Simulation summary

| Compound | Space group | Case | Functional | Mean screening shift of Sn 3d5/2 [eV] |
|---|---|---|---|---|
| rhombohedral Zr₅Cd₄SnB₈ | R3m, No. 160 | element: Sn | DFT (r2SCAN) | 0.09 |